* BaAgCuS₂ (P4/nmm, #129): HSE06 theoretical min. direct gap 1.67 eV
* KSc₂InSe₄ (C2/m, #12): HSE06 theoretical min. direct gap 1.60 eV
* Na₅Mn₅P₄N (C2/m, #12): r²SCAN theoretical min. direct gap 0.99 eV
* ordered GeAs₀.₅P₁.₅ (Pnma, #62): r²SCAN theoretical min. direct gap 1.56 eV
* NiTa₂Se₂S₃ (Cmcm, #63): HSE06 theoretical min. direct gap 0.34 eV
* nitrate radical (Fmmm, #69), ISPIN = 1: r2SCAN+D4 theoretical min. direct gap 0.37 eV
* barium chloroplatinate (P6₃/m, #176): HSE06 theoretical min. direct gap 2.97 eV
* Ba₃Ge₄Se (P-43m, #215): HSE06 theoretical min. direct gap 1.60 eV